Calculated properties

At the PBEsol+D3(BJ)+SOC level, cubic Ca₆SnPbNF (F4̄3m) (remark: doubtful: it includes the strain energy of another functional's geometry) shows an energy of mixing from Ca6Pb2NF and Ca6Sn2NF in the Fm-3m structure of 0.270 meV/atom.